DFT results

Crystal & Symmetry & System & Functional & Remark & Result \\
\hline
amorphous In-Ga mixed oxide with a molar In-to-Ga ratio of 2:1 & - & O atom (bonded to 3 In and 1 Ga; 3.88 Å from the defect) at an O vacancy holding two H (charge +2; as one H on metal and a hydroxyl; the missing O was bonded to 4 In; nearest metals In at 2.1 Å, In at 2.2 Å, In at 2.3 Å, In at 2.6 Å and In at 3.6 Å) & HSE06 on r²SCAN geometries & such values missed their lab check; a learned potential made the glass & ¹⁷O NMR quadrupolar coupling parameter C_Q 1.50 MHz \\
aluminum oxide & R-3c & corundum-type, [2-1-10] tensile loading, remaining stresses kept at zero & r²SCAN & - & bond distance r_Al–O (bond with the largest elongation, ε_tensile = 12.5%) 2.064 Å \\
beta-silicon nitride & - & H_i–V_N complex, charge -1, spin 1/2, on the N site with 3 Si at a mean 1.74 Å, about C1 symmetry, nucleus: Si with 1 H at 1.71 Å and 3 N at 1.77 to 1.81 Å, 2.93 Å from the atom with the most spin & r²SCAN on HSE06 geometries & this charge is never the stable one & atomic spin population (Voronoi partitioning) 0.158 electrons \\
the gas-phase dissociation Rh(CO)(PH3) → Rh(CO) + PH3 & - & - & B2GP-PLYP-D3(BJ)//ωB97X-D3(BJ) & not checked against measurements & BDE(0 K) 1.53 eV \\
Ni2Si & Pnma & Ti on Ni's site, the 4c Ni site whose nearest neighbor is Si at 2.32 Å & LAK + defect scattering theory & not checked against measurements & direction-averaged residual resistivity per atomic percent in the dilute limit 42.3 μΩ cm per at.% \\
α-quartz SiO2 & P3221 & Hg on Si's site, charge -2, atom: Si with 4 O at 1.56 to 1.65 Å, 3.4 Å from the defect & HSE06 ΔSCF on r²SCAN geometries & such values missed their lab check; the frozen core may make Si's shifts 10 to 20% too large & Si 2p core-level binding energy shift from the defect-free crystal -2.82 eV \\
the product complex of the gas-phase silylation Ru(dmpd)2 + SiH4 → Ru(SiH3)(dmpd) + Hdmpd & - & singlet; Hdmpd: 2,4-dimethyl-1,3-pentadiene, dmpd: 2,4-dimethylpentadienyl & ωB97M-V//ωB97X-D3(BJ) & not checked against measurements & enthalpy at 298 K with respect to the infinitely separated reactants -80.0 kJ/mol \\
reaction Al(N(CH3)2)* → Al* + N(CH3)2* on Al-terminated θ-CuAl2(001) & - & - & harmonic transition-state theory on RPBE//rev-vdW-DF2 & - & log10 k_fwd (s⁻¹) at 200 °C 8.3; log10 k_fwd (s⁻¹) at 300 °C 9.2; log10 k_fwd (s⁻¹) at 400 °C 9.8; base-10 logarithm of the per-site reverse rate constant in s⁻¹ at 300 °C and unit coverages 8.2 \\
bare W(110) slab & - & reaction [C2H3O2]* + Ru(EtCp)2 → EtCp* + [C2H3O2]Ru(EtCp)* (Ru(EtCp)2 = bis(ethylcyclopentadienyl)ruthenium) at a full inhibitor layer of acetic acid (bound by AcOH → C2H3O2* + ½ H2; 7.4 per nm²), lateral cell area 1.48 nm², under 10 Pa of gas & transition-state theory on optB88-vdW//r²SCAN+rVV10 & not checked against measurements; from a constrained structure, not a true saddle; with estimated vibrations & log10[k(250 °C)/s⁻¹] for the adsorbed precursor state reacting -75.5 \\
the Al-terminated θ-CuAl2(110) / one sheet of h-BN / Al-terminated θ-CuAl2(110) junction & - & listed from the bottom up, matched at 1:4:1 surface cells, strained by up to 2.2%, each crystal's close-packed rows turned from the last one's by 28° then 28°, taking the sheet's zigzag rows & r²SCAN + Landauer transport & this method missed its lab check on sharp joins of pure metals; an idealized interface; may not be converged & RA product 33.6 fΩ m²; mean electron reflection probability 96.8 %; ballistic Landauer conductance per unit area 0.02877 ×10¹⁵ S/m² \\
reaction [TaO(C2H4NO2)(OH)2(H2O)] + C2H5NO2 ⇌ [TaO(C2H4NO2)2(OH)(H2O)] + H2O in aqueous solution & - & ligand, in any protonation state: glycinate & r²SCAN-D4/SMD//B3LYP-D4 with no outer waters & not checked against measurements, and ωB97M-V/SMD's mean absolute error on binding constants is 8.1 log units & log10(K_eq) at T = 25 °C 1.2 \\
reaction Ti(N(CH3)2)3Cp(g) + 2/3 Si3H8(g) → TiSi2(s) + 3 CH3NCH2(g) + 5/2 C2H4(g) + 5/3 H2(g) & - & - & ωB97M(2) with measured sublimation enthalpies and rev-vdW-DF2's formation energy of the solid & the same calculation in ωB97M-V missed its lab check & heat of reaction at 298 K (ΔH) 3.09 eV \\